{"compound": "Ba2TiMnSb4", "space_group": "I-4m2", "system": "+2.25% shear strain between [110] and [001]", "method": "AM05", "remark": "doubtful", "net spin moment [μB/atom]": 0.38}
{"compound": "orthorhombic V6O7F5", "space_group": "Amm2", "system": "ordered Amm2 structure with 60% unlike-atom pairs", "method": "HSE", "net spin moment [μB/atom]": 0.61}
{"compound": "orthorhombic CrCl2", "space_group": "Pnn2", "method": "GGA-PBE", "net spin moment [μB/atom]": 0.00}
{"compound": "tetragonal CoFeMo4B4", "space_group": "P4/m", "system": "(110) plane strained biaxially by +2%, remaining dimensions unchanged", "method": "GGA-PBE", "net spin moment [μB/atom]": 0.21}
{"compound": "orthorhombic Ti2NbHfO8", "space_group": "Cmm2", "method": "GGA-PBEsol", "net spin moment [μB/atom]": 0.07}
{"compound": "monoclinic FePd2Co", "space_group": "P2/m", "method": "optB88-vdW", "net spin moment [μB/atom]": 1.33}
{"compound": "monoclinic Ta2SnMnO8", "space_group": "C2/m", "system": "(010)-layered antiferromagnetic order", "method": "LDA+U", "net spin moment [μB/atom]": 0.00}
{"compound": "MnSe", "space_group": "Pmc21", "system": "-1% uniaxial strain along [100]", "method": "GGA-PBE", "net spin moment [μB/atom]": 0.00}
{"compound": "Cu2ZnSnO4", "space_group": "P-3m1", "system": "at 2 GPa", "method": "GGA-PBEsol", "net spin moment [μB/atom]": 0.00}
{"compound": "tetragonal HfRuSr2O6", "space_group": "P4/mmm", "method": "TPSS", "net spin moment [μB/atom]": 0.20}
{"compound": "westerveldite (FeAs)", "method": "vdW-DF-cx", "net spin moment [μB/atom]": 0.00}
{"compound": "trigonal PtPdCo", "space_group": "P3m1", "method": "GGA-PBE", "net spin moment [μB/atom]": 0.87}
{"compound": "MnRhGe", "space_group": "P-62m", "system": "-1% uniaxial strain along [1-100]", "method": "GGA-PBEsol", "net spin moment [μB/atom]": 1.28}
{"compound": "Fe7Co", "space_group": "Cmmm", "method": "GGA-PBE", "net spin moment [μB/atom]": 2.21}
{"compound": "orthorhombic MnVZrSc", "space_group": "Pmmm", "system": "applied [100]–[010] shear of +4.5%", "method": "GGA-PBEsol", "remark": "not the ground state", "net spin moment [μB/atom]": 1.02}
{"compound": "tetragonal VFeLa2O6", "space_group": "P4/mmm", "method": "PBE+U", "net spin moment [μB/atom]": 0.67}
{"compound": "orthorhombic Pd5Pt4Fe2Mn", "space_group": "Pmmm", "method": "LDA", "net spin moment [μB/atom]": 1.04}
{"compound": "Fe4Pd", "space_group": "R-3m", "method": "GGA-PBEsol", "net spin moment [μB/atom]": 2.24}
{"compound": "orthorhombic NiCo2Cu", "space_group": "Pmm2", "system": "applied [100]–[001] shear of +1.12%", "method": "GGA-PBEsol", "net spin moment [μB/atom]": 1.00}
{"compound": "Re3Fe3Pt2", "space_group": "Amm2", "system": "-1.5% uniaxial strain along [001]", "method": "GGA-PBE", "net spin moment [μB/atom]": 0.47}
{"compound": "trigonal Co2Tl2B2O7", "space_group": "P-31c", "method": "r²SCAN", "net spin moment [μB/atom]": 0.00}
{"compound": "trigonal V4SeTe7", "space_group": "P3m1", "system": "with the lattice vectors of Mo4SeTe7", "method": "optB88-vdW", "net spin moment [μB/atom]": 0.31}
{"compound": "Mo3Fe3Al2C2", "space_group": "P-4m2", "system": "at 8 GPa", "method": "GGA-PBE", "net spin moment [μB/atom]": 0.48}
{"compound": "orthorhombic InHg6Mn4Ba3", "space_group": "Immm", "method": "GGA-PBE", "net spin moment [μB/atom]": 1.10}